Computed values

r2SCAN meta-GGA gives a Ga atom (bonded to 4 O; 2.64 Å from the defect) at interstitial H (charge -1; as a hydroxyl; nearest metals Ga at 2.3 Å, Zn at 2.5 Å, Zn at 2.5 Å, Zn at 2.5 Å and Ga at 2.6 Å) in a-In–Ga–Zn–O with cation ratio In:Ga:Zn = 4:2:3 (remark: such values missed their lab check; a learned potential made the glass; it may ionize in a larger cell; metals trap two of the electrons, and in HSE06 such forms are almost never as stable as charge +1; the sign means little, as η is near 1) a ⁷¹Ga quadrupole coupling constant (C_Q) of 19.5 MHz and a quadrupole asymmetry parameter η of 0.95.

r2SCAN meta-GGA gives an O atom (bonded to 1 In, 1 Ga and 2 Zn; 3.12 Å from the defect) at an O vacancy holding one H (charge +1; as H on metal; the missing O was bonded to 3 In; nearest metals In at 2.0 Å, In at 2.1 Å, In at 2.3 Å, Zn at 3.1 Å and In at 3.1 Å) in amorphous InGaZnO4 (remark: not checked against measurements; a learned potential made the glass; without the cell's charged background, about 0.2 eV higher per unit of positive charge; with the core hole its sign may differ) an initial-state oxygen 1s core-electron binding energy minus its mean value in the film without defects of 0.77 eV and an initial-state O 1s core-level binding energy shift relative to the same atom in the defect-free structure of -0.13 eV.